DFT results

We ran DFT (PBEsol) on GaN, layered hexagonal, buckling suppressed by constraint, cation-site dopants Mg (25%) and Ge (25%) (zero external stress, random alloy modelled by one Ga$_{24}$Mg$_{12}$Ge$_{12}$N$_{48}$ SQS) (remark: the same calculation in HSE06 missed its lab check) and found that its computed E$_{gap}$ (counting any defect levels) is 0.69 eV.
When Er-doped polar orthorhombic Hf$_{0.5}$Zr$_{0.5}$O$_2$ (Pca2₁) with Er on 6.25% of cation sites and charge-compensating vacancies on 1.56% of O sites (polar-phase (111) in-plane lattice, ε$_∥$ = +2%, this phase in its lowest-energy epitaxial orientation, single quasirandom Hf$_{15}$Zr$_{15}$Er$_2$O$_{63}$ supercell) is calculated with DFT (PBEsol) (remark: not checked against measurements; 4f levels left out), the computed E$_{gap}$ (counting any defect levels) is 3.44 eV.
When wurtzite GaN co-doped with Ca (16.7% of cation sites) and Hf (16.7% of cation sites) ((0001) thin film, -2% epitaxial strain, one Ga$_{32}$Ca$_8$Hf$_8$N$_{48}$ SQS supercell, lowest unconstrained path found for ferroelectric switching of 48 f.u.) is calculated with HSE06 on r²SCAN+rVV10 geometries, the computed E$_{gap}$ (at the transition state) is 2.65 eV.
When zinc blende AlN with Sr on 4.17% of the cation sites and Si on 4.17% of the cation sites (stress-free, one quasi-random Al44Sr2Si2N48 cell) is calculated with DFT (PBEsol) (remark: the same calculation in HSE06 missed its lab check), the computed E$_{gap}$ (counting any defect levels) is 1.76 eV.
When TiO$_2$ (rutile phase, 16-f.u. supercell, 1 O replaced with S) (stress-free, space group Fmm2) is calculated with DFT (LDA) (remark: not checked against measurements; the rutile cell can't hold a distortion that may lower it), the computed E$_{gap}$ is 1.23 eV.
When nonpolar orthorhombic HfO$_2$ (space group Pbcn) with Ca substituting 3.12% of the cations, 1.56% of the O sites vacant for charge compensation and a further 3.12% of the O sites vacant without compensation (zero external stress, random alloy modelled by one Hf$_{31}$CaO$_{61}$ SQS) is calculated with HSE06 on r²SCAN+rVV10 geometries (remark: not checked against measurements), the computed E$_{gap}$ (counting any defect levels) is 1.63 eV.
We ran DD-PBE0 on r²SCAN+rVV10 geometries on NaCl-type MgO with 12 Be substituted for Mg per 16 formula units (energetically most favorable arrangement found, stress-free cell (C2/m)) (remark: not checked against measurements; the rock-salt cell is probably only metastable; the structure is a saddle, not a minimum) and found that its computed E$_{gap}$ is 8.78 eV.
We ran HSE06 on r²SCAN+rVV10 geometries on an NbOI2-type monolayer of ZrOF2 (relaxed from a polar start) (remark: not checked against measurements; it has no polar well; another form is lower than the polar one) and found that its computed E$_{gap}$ is 5.12 eV.
We ran DFT (LDA) on rock salt Al0.67Sc0.33N with C on 2.08% of the anion sites and O on 2.08% of the anion sites (zero external stress, random alloy modelled by one Al$_{32}$Sc$_{16}$CN$_{46}$O SQS) (remark: the same calculation in HSE06 missed its lab check) and found that its computed E$_{gap}$ (counting any defect levels) is 1.10 eV.
When layered hexagonal (held flat) AlN with Zn on 8.33% of the cation sites and Zr on 8.33% of the cation sites (clamped to the wurtzite phase's (0001) plane at +1% biaxial strain, one quasi-random Al40Zn4Zr4N48 cell) is calculated with HSE06 on r²SCAN+rVV10 geometries (remark: this method missed its lab check), the computed E$_{gap}$ (counting any defect levels) is 2.93 eV.
When zb-ZnO:Ce with Ce on 4.17% of cation sites and compensating cation vacancies on 4.17% (zero external stress, random alloy modelled by one Zn$_{44}$Ce$_2$O$_{48}$ SQS) is calculated with DFT (LDA) (remark: the same calculation in HSE06 missed its lab check), the computed E$_{gap}$ (counting any defect levels) is 0.94 eV.
We ran DFT (PBEsol) on polar orthorhombic (Pca21) Hf0.5Zr0.5O2 with Y on 3.12% of the cation sites and P on 3.12% of the cation sites (stress-free, one quasi-random Hf15Zr15YPO64 cell) (remark: not checked against measurements) and found that its computed E$_{gap}$ (counting any defect levels) is 3.83 eV.
When cubic zinc blende Al$_{0.75}$Sc$_{0.25}$N with P replacing 2.08% of the anions (zero external stress, random alloy modelled by one Al$_{36}$Sc$_{12}$PN$_{47}$ SQS) is calculated with DFT (r2SCAN) (remark: the same calculation in HSE06 missed its lab check), the computed E$_{gap}$ (counting any defect levels) is 2.82 eV.
We ran HSE06 on r²SCAN+rVV10 geometries on ferroelectric Pca21-phase ZrO$_2$ with uncompensated V_O (1.56% of O sites) ((111) film, +2% biaxial strain, Zr$_{32}$O$_{63}$ supercell, uniform switching with O crossing the cation planes via Pbcm) and found that its computed E$_{gap}$ (at the transition state) is 2.55 eV.
We ran HSE06 on r²SCAN+rVV10 geometries on (Sr, Nb) co-doped monoclinic ZrO$_2$ (P21/c) with 3.12% Sr and 6.25% Nb on the cation sites (zero external stress, random alloy modelled by one Zr$_{29}$Nb$_2$SrO$_{64}$ SQS) (remark: not checked against measurements) and found that its computed E$_{gap}$ (counting any defect levels) is 4.63 eV.
When Be-doped polar orthorhombic HfO$_2$ (Pca2₁) with Be on 3.12% of cation sites and charge-compensating vacancies on 1.56% of O sites (ε = -2% (biaxial), (001) film, Hf$_{31}$BeO$_{63}$ SQS supercell, uniform P reversal, oxygen moving across the cation planes via a Pbcm structure) is calculated with HSE06 on r²SCAN+rVV10 geometries, the computed E$_{gap}$ (at the transition state) is 5.04 eV.
When (Y, V)-codoped t-HfO$_2$ (P42/nmc) with dopants on 6.25% and 6.25% of cation sites, respectively (zero external stress, random alloy modelled by one Hf$_{28}$Y$_2$V$_2$O$_{64}$ SQS) is calculated with hybrid DFT (HSE06) (remark: not checked against measurements; the tetragonal cell is distorted, and is tetragonal only on average), the computed E$_{gap}$ (counting any defect levels) is 4.08 eV.
We ran r²SCAN+rVV10 on GaInSe$_3$ monolayer, α-In$_2$Se$_3$ structure, selenium-gallium-selenium-indium-selenium from the bottom (polarization-flipped form with the fourfold metal on top, at the lattice of the polar form with the fourfold metal at the bottom) (remark: not checked against measurements) and found that its computed E$_{gap}$ is 1.46 eV.
When GaN in the NaCl (B1) structure containing 12.5% lithium and 25% silicon on the metal sites (zero external stress, random alloy modelled by one Ga$_{30}$Si$_{12}$Li$_6$N$_{48}$ SQS) is calculated with DFT (PBEsol) (remark: the same calculation in HSE06 missed its lab check), the computed E$_{gap}$ (counting any defect levels) is 1.40 eV.
When HfO$_2$ (polar orthorhombic, No. 29) doped with Al and Ta on 6.25% and 6.25% of the cation sites respectively ((001) film, 0% biaxial strain, Hf$_{28}$Al$_2$Ta$_2$O$_{64}$ SQS cell, homogeneous polarization switching with polar and spacer layers interchanged) is calculated with HSE06 on r²SCAN+rVV10 geometries, the computed E$_{gap}$ (at the transition state) is 5.46 eV.
We ran HSE06 on r²SCAN+rVV10 geometries on non-polar orthorhombic HfO$_2$ (space group Pbcn) co-doped with 6.25 cat.% Y and 3.12 cat.% W (zero external stress, random alloy modelled by one Hf$_{29}$Y$_2$WO$_{64}$ SQS) (remark: not checked against measurements) and found that its computed E$_{gap}$ (counting any defect levels) is 4.53 eV.
When AlN, layered hexagonal, buckling suppressed by constraint, cation-site dopants Li (12.5%) and P (12.5%) (zero external stress, random alloy modelled by one Al$_{36}$Li$_6$P$_6$N$_{48}$ SQS) is calculated with HSE06 on r²SCAN+rVV10 geometries (remark: this method missed its lab check), the computed E$_{gap}$ (counting any defect levels) is 1.62 eV.
We ran HSE06 on r²SCAN+rVV10 geometries on wurtzite AlN co-doped with Zn (16.7% of cation sites) and Si (16.7% of cation sites) ((0001) layer under equibiaxial strain of -2%, one Al$_{32}$Zn$_8$Si$_8$N$_{48}$ special quasi-random cell, domain-wall-free polarity inversion through the h-BN-like layered structure) and found that its computed E$_{gap}$ (at the transition state) is 3.54 eV.
We ran rev-vdW-DF2 on monolayer boron phosphide on a polar monolayer of CuInP2Se6 (2×2 on 1×1 cells, the polar layer strained to fit, the polar layer's dipole away from boron phosphide, which lies on its side without the Cu) (remark: not checked against measurements) and found that its computed E$_{gap}$ is 0.48 eV.
We ran HSE06 on r²SCAN+rVV10 geometries on zinc blende GaN with Ca on 25% of the cation sites and Nb on 12.5% of the cation sites (stress-free, one quasi-random Ga30Ca12Nb6N48 cell) (remark: this method missed its lab check) and found that its computed E$_{gap}$ (counting any defect levels) is 2.12 eV.
We ran DD-PBE0 on r²SCAN+rVV10 geometries on SrZrO$_3$ (perovskite, 8 f.u.) with H interstitial (×2) and Sr vacancy (×1) defects (lowest-energy configuration found, zero stress, space group Pm) (remark: not checked against measurements) and found that its computed E$_{gap}$ is 5.57 eV.
We ran DFT (r2SCAN) on B1-phase ZnO with Al occupying 12.5% of the cation sites and 6.25% of the cation sites vacant for charge compensation (zero external stress, random alloy modelled by one Zn$_{39}$Al$_6$O$_{48}$ SQS) (remark: the same calculation in HSE06 missed its lab check) and found that its computed E$_{gap}$ (counting any defect levels) is 1.94 eV.
When wurtzite-type Al$_{0.75}$Sc$_{0.25}$N doped with hafnium on 2.08% of the cation sites and carbon on 2.08% of the anion sites (zero external stress, random alloy modelled by one Al$_{35}$Sc$_{12}$HfCN$_{47}$ SQS) is calculated with DFT (PBEsol) (remark: the same calculation in HSE06 missed its lab check), the computed E$_{gap}$ (counting any defect levels) is 2.72 eV.
When polar orthorhombic (Pca21) HfO2 with Mg on 6.25% of the cation sites and W on 6.25% of the cation sites (stress-free, one quasi-random Hf28Mg2W2O64 cell) is calculated with hybrid DFT (HSE06) (remark: not checked against measurements), the computed E$_{gap}$ (counting any defect levels) is 4.10 eV.
When Y-doped polar orthorhombic Hf$_{0.5}$Zr$_{0.5}$O$_2$ (Pca2₁) with Y on 12.5% of cation sites and charge-compensating vacancies on 3.12% of O sites (ε = -2% (biaxial), (001) film, Hf$_{14}$Zr$_{14}$Y$_4$O$_{62}$ SQS supercell, uniform P reversal, oxygen moving across the cation planes via a Pbcm structure) is calculated with HSE06 on r²SCAN+rVV10 geometries, the computed E$_{gap}$ (at the transition state) is 4.76 eV.
When Ba-substituted Ruddlesden-Popper Sr$_4$Ti$_3$O$_{10}$ (2 Ba on Sr sites per 2 f.u.) (stress-free Cm structure, most stable atomic arrangement found) is calculated with r²SCAN+rVV10 (remark: not checked against measurements), the computed E$_{gap}$ is 2.19 eV.
We ran DFT (r2SCAN) on antipolar orthorhombic (Pbca) Hf0.5Zr0.5O2 with Ca on 6.25% of the cation sites and compensating vacancies on 3.12% of the O sites (clamped to the polar phase's (111) plane at 0% biaxial strain, in its own lowest orientation, one quasi-random Hf15Zr15Ca2O62 cell) (remark: not checked against measurements) and found that its computed E$_{gap}$ (counting any defect levels) is 4.21 eV.